## NaLaLiInCl₆ in R3, no. 146
DFT-HSE06 results
ω_max(Γ) of the simulation cell: 251.5 cm-1